Computed values

[rVV10] C12H8AgN5O3 (C2): electron effective mass m* = 2.65 mₑ
[r2SCAN+D3(BJ)] C20H24N4O10 (P-1) (remark: doubtful: the cell isn't fully relaxed): electron effective mass m* = 4.98 mₑ
[PBEsol] Ba2ScNbO6 (Amm2), -4.5% biaxial strain in (010), no Poisson relaxation (remark: doubtful): electron effective mass m* = 0.65 mₑ
[PBEsol] Li2Ba2SbBi (P-6m2), strained +1.5% in shear between [0001] and [11-20] (remark: doubtful): electron effective mass m* = 0.32 mₑ
[HSE06+D3] C6H3Br3 (C2/c) (remark: doubtful): electron effective mass m* = 1.11 mₑ
[r2SCAN+rVV10] BTe (Fmm2), strained +2.25% in shear between [010] and [100] (remark: doubtful): electron effective mass m* = 0.36 mₑ
[non-SCC DFTB+LJ (tight binding)] r-BN, under 1.5 GPa pressure: electron effective mass m* = 0.79 mₑ
[rev-vdW-DF2] tetragonal CHN (I4mm), under 3 GPa pressure: electron effective mass m* = 1.22 mₑ
[LAK] AuInS2 (P42/m), biaxial ε∥ = -0.5%, (001) plane: electron effective mass m* = 1.39 mₑ
[HSE06] CuAuAl2Se4 (I-4), under 2 GPa pressure: electron effective mass m* = 0.15 mₑ
[LDA] ordered Ba0.25Ca0.75O3 (C2): electron effective mass m* = 2.57 mₑ
[BEEF-vdW] BiInCl6 (R-3): electron effective mass m* = 0.89 mₑ
[r2SCAN+D4] AgAl3As2Se2 (P-4m2): electron effective mass m* = 0.17 mₑ
[PBEsol] K4Au2PBi (Amm2), -2% uniaxial strain along [100]: electron effective mass m* = 0.30 mₑ
[HSE06] AgHgSI (Pmma), biaxial ε∥ = +0.8%, (001) plane: electron effective mass m* = 0.26 mₑ
[WC] Li4HF3 (Pm-3m), -1.5% strain applied along the [111] axis: electron effective mass m* = 1.23 mₑ
[r²SCAN] tetragonal CaTiO3 (remark: doubtful): electron effective mass m* = 0.84 mₑ
[MGGAC] rhombohedral LaAlO3, strained +2.4% in shear between [1-100] and [11-20]: electron effective mass m* = 0.62 mₑ
[PBEsol+D3(BJ)] Sr4PBiS (I4mm), under 2 GPa pressure: electron effective mass m* = 0.09 mₑ
[LAK] BaMgAg2As2O8 (P-3): electron effective mass m* = 0.36 mₑ
[LDA] PbSrSTe (R3m): electron effective mass m* = 0.19 mₑ
[PBEsol+D3(BJ)] Li5PSe (P4/mmm): electron effective mass m* = 0.48 mₑ
[LDA] Ge4H6Cl10Si4 (P-1) (remark: doubtful): electron effective mass m* = 1.81 mₑ
[r²SCAN] brownmillerite Sr2In2O5 (Ima2): electron effective mass m* = 0.32 mₑ